{"formula": "metathesis reaction WH3Br2 + SiH4 → WH4Br + SiH3Br in the gas phase", "xc": "PBE0-D3(BJ)//ωB97X-D3(BJ)", "remark": "not checked against measurements; the saddle lies below the separated products; strong spin-orbit coupling is left out", "H(TS) − H(separated reactants) at 298 K on the doublet (S = 1/2) surface [kJ mol⁻¹]": 43.9}
{"formula": "single Si vacancy in the near-interface region of HfSiO4 on (001)-oriented Si", "case": "1.8 Å inside the Si from Si/HfSiO4 interface 1 (top (001) face of Si), site with 4 bonds to Si", "xc": "DFT-HSE06", "remark": "one site in one model; a metastable level; a nearby site is lower; a lower state of another sort isn't counted; the defect moves or rebonds away from this site; its rebonding leaves an atom further out short of a bond; not converged with the cell's size; this method missed its lab check", "(-1/-2) charge transition level above the Si VBM [eV]": 0.87, "trap level depth Ec − Et for the -1/-2 transition, relative to Ec of silicon [eV]": 0.26, "(-1/-2) charge transition level above the VBM of amorphous HfSiO4 [eV]": 3.64, "EC − Et (-1/-2, a-HfSiO4) [eV]": 2.26}
{"formula": "free-standing 6-cation-layer (0001) slab of hexagonal P-3m1 La2O3", "case": "(hkl) relative to a 3.9 Å × 3.9 Å × 6.1 Å cell, 2 × 2 in-plane supercell, adsorbate-free, 2 Sr on La sites with 1 V_O per 53 Å² cell, dopants one cation layer below the surface", "xc": "r²SCAN+rVV10", "remark": "not checked against measurements", "average effective coordination number of Sr": 5.5, "average length of the bonds formed by strontium [Å]": 2.509, "average Bader effective charge of Sr [e]": 1.55, "minimum Sr–Sr separation [Å]": 3.86, "shortest Sr–V_O distance [Å]": 2.43, "average bond vector change in regions remote from the dopants [Å]": 0.03}
{"formula": "Si dangling bond (backed by three O) after Br addition, near the SiO2/Si(110) interface", "case": "4.3 Å into the a-SiO2 from interface 2", "xc": "HISS", "remark": "one site in one model; the site was built around H, so may be tight; a lower structure may be missing; not checked against measurements", "passivation reaction energy ΔEr (products minus reactants, Br2 molecules as the atom reservoir, EF at mid-gap of Si) [eV]": -2.44, "passivation energy with HBr, releasing 1/2 H2 (negative if exothermic, Fermi level at Si midgap) [eV]": -1.88}
{"formula": "Cu(100), with half a layer of Cl in fourfold hollows (c(2×2))", "case": "recoil ejection of CuCl from the surface, kick along the outward normal to the group CuCl as a whole with ligands that it shared with its neighbours, which has 8 Cu-Cu, 1 Cu-Cl and 3 Cl-Cu bonds to the surface and whose Cu lies 1.66 Å below the highest atom, 1.01 nm² cell at 0 K, one trajectory after a recoil of 6.222 eV", "xc": "r²SCAN molecular dynamics", "force pulling the CuCl fragment back toward the surface at 15.7 fs [eV/Å]": 2.22, "force pulling the CuCl fragment back toward the surface at 32.33 fs [eV/Å]": 1.92, "force pulling the CuCl fragment back toward the surface at 49.31 fs [eV/Å]": 0.87, "force pulling the CuCl fragment back toward the surface at 70.59 fs [eV/Å]": 0.73, "force pulling the CuCl fragment back toward the surface at 88.41 fs [eV/Å]": 0.83, "force pulling the CuCl fragment back toward the surface at 111.53 fs [eV/Å]": 0.83}
{"formula": "β-Ga2O3", "sg": "C2/m", "case": "Cd on Ga's site, on the Ga site with 6 O neighbours at a mean 2.00 Å, net spin 2 μB at charge +1 and 1 μB at charge 0", "xc": "HISS", "generalized coordinate change ΔQ, charge states +1/0 [amu^½ Å]": 2.95, "maximum atomic displacement between charge states +1 and 0 [Å]": 0.22}
{"formula": "interstitial O in the subsurface of Co/Si-terminated CoSi2(110)", "case": "O adlayer at 4.9 at./nm² (4 at./cell), most weakly held atom buried at its energetically preferred site no more than 2.15 Å down, rest of the layer still on the surface", "xc": "rev-vdW-DF2", "remark": "a whole plane shifted sideways, so it may depend on the slab's size", "maximum displacement of a substrate atom due to all O atoms in the supercell [Å]": 0.73, "lattice distortion energy of the host per cell, induced by all O atoms together [eV]": 3.58}
{"formula": "tetragonal HfO2:Sc,V (P42/nmc, 6.25% Sc and 6.25% V relative to all cations)", "case": "zero pressure, one Hf28Sc2V2O64 SQS", "xc": "DFT (LDA)", "remark": "the same calculation in r2SCAN+rVV10 missed its lab check; the tetragonal cell is distorted, and is tetragonal only on average; the cell is held, and may deform if free", "mean strain-clamped static permittivity, electronic plus ionic": 59.5, "lowest principal static κ at fixed strain": 22.3, "intermediate principal static dielectric constant at constant strain": 41.9, "maximum principal value of the clamped static dielectric tensor (constant strain)": 114.3}
{"formula": "Cl-terminated (-111) surface of monoclinic HfO2 with 9.2 Cl atoms per nm²", "case": "reaction Hf(CF3COO)2* + 2 Cl* → Hf vacancy + HfCl2(CF3COO)2(g) at a top Hf atom (originally bonded to 4 O and 3 Cl), 1.31 nm² supercell", "xc": "r²SCAN+rVV10", "remark": "not checked against measurements; includes the strain of a crowded layer; may include a rearrangement of the surface", "desorption energy of the volatile etch product [eV]": 2.92}
{"formula": "the reaction NH3* + Cl* → NH2* + HCl* on Mo(321) precovered with 7.2 Cl per nm²", "case": "1.11 nm² cell", "xc": "harmonic transition-state theory on optB88-vdW//rev-vdW-DF2", "remark": "the same calculation in rev-vdW-DF2 missed its lab check on clean surfaces' barriers; the barrier may be too high, as the path starts above the reactants' lowest state; the layer rearranges into a higher form than its reference, and a lower one may exist", "common logarithm of the rate constant of the forward reaction in s⁻¹ per site, at 200 °C and unit coverages": -7.6, "common logarithm of the rate constant of the forward reaction in s⁻¹ per site, at 300 °C and unit coverages": -4.0, "common logarithm of the rate constant of the forward reaction in s⁻¹ per site, at 400 °C and unit coverages": -1.6, "log10 of the site-normalized backward rate constant in s⁻¹ at unit coverages, 300 °C": 5.1}
{"formula": "polar orthorhombic (Pca21) Hf0.5Zr0.5O2 with Y on 6.25% of the cation sites and Ta on 6.25% of the cation sites", "case": "(001) film at -2% biaxial strain, one quasi-random Hf14Zr14Y2Ta2O64 cell, uniform polarization reversal with the polar and spacer layers swapping roles", "xc": "r²SCAN+rVV10", "remark": "this method missed its lab check; real films switch at far lower fields", "intrinsic coercive field from the maximum slope of the switching path, forward [MV/cm]": 13.9, "backward intrinsic coercive field (maximum-slope estimate from the switching path) [MV/cm]": 14.1}
{"formula": "cubic Rh", "sg": "Fm-3m", "case": "tin as a solute on the (111) face, unreconstructed vicinal (332) surface, close-packed B-type steps (triangular microfacet), terrace width 12.3 Å, one Sn atom per 8.0 Å of step length", "xc": "RPBE on rescaled PBEsol geometries", "remark": "the same calculation in r2SCAN+rVV10 missed its lab check", "energetic preference for the best step site over the best terrace site (positive for accumulation at steps) [eV]": 0.34, "change in step formation energy per unit length when Sn moves from a terrace site to a step site [meV/Å]": -42, "log10 enrichment factor of the preferred step site over the preferred terrace site from dilute-limit Boltzmann statistics at 25 °C": 5.8, "log10 enrichment factor of the preferred step site over the preferred terrace site from dilute-limit Boltzmann statistics at 200 °C": 3.7, "log10 enrichment factor of the preferred step site over the preferred terrace site from dilute-limit Boltzmann statistics at 400 °C": 2.6}